First-principles data

Formula & Space group & Method & Stiffness matrix element C44 [GPa] & Poisson's ratio (Voigt–Reuss–Hill average) & Polycrystalline longitudinal sound velocity [km s⁻¹] & Polycrystalline shear wave velocity [km s⁻¹] & Debye characteristic temperature from elastic data [K] \\
\hline
Sc$_4$GaN$_5$ & I4/mmm & PET-OMAD-S (machine-learned potential) & 162.5 & 0.186 & 9.046 & 5.616 & 832.5 \\